Simulation summary

Crystal & Space group & Case & Method & Remark & ⁶⁹Ga quadrupole coupling constant [MHz] & ∫(ρ↑ − ρ↓) dV over the atom's Voronoi cell [electrons] \\
\hline
wurtzite GaN & - & beryllium interstitial next to iron at the gallium position (Be_i–Fe_Ga), charge +2, spin 5/2, about Cs symmetry, nucleus: Ga with 4 N at 1.93 to 1.95 Å, 3.21 Å from the atom with the most spin, mean of 2 alike & r2SCAN on HSE06 geometries & - & -6.51 & 0.012 \\
β-Ga2O3 & C2/m, monoclinic & tellurium at the oxygen position (TeO), charge +1, spin 1/2, on the O site with 3 Ga at a mean 1.91 Å, about Cs symmetry, nucleus: Ga with 6 O at 1.94 to 2.10 Å, 4.37 Å from the atom with the most spin, mean of 2 alike & DD-PBE0 on HSE06 geometries & this charge is never the stable one & 11.6 & 0.004 \\